First-principles data

| formula | space group | system | theory | result |
|---|---|---|---|---|
| NiScON | P4/mmm | (001) surface, ending in ScN over NiO, from the bulk band edges | HSE06 hybrid DFT | VBM depth below vacuum 4.19 eV |
| perovskite Sc3AlN | - | Al_Sc + Sc_Al antisite pair, charge: 0 | r2SCAN meta-GGA | total energy change on exchanging the positions of two nearby atoms 4.80 eV |